- rhombohedral Cd$_{2}$AlTaO$_{6}$ (space group R3): DFT-HSE06 computed band gap E$_{g}$ 4.50 eV